DFT results

We ran RPBE//rev-vdW-DF2 on the decomposition of surface-bound CH3CHC to surface-bound CH2CHC and hydrogen adatom on Ru(0001) (remark: not checked against measurements) and found that its ΔEr (each adsorbed species calculated separately) is 0.11 eV.

When the reaction CH3CHC(O)CHCHCCH* + O* → CH2CHC(O)CHCHCCH* + OH* on Mo(110) is calculated with RPBE//rev-vdW-DF2 (remark: not checked against measurements), the ΔEr (each adsorbed species calculated separately) is 0.72 eV.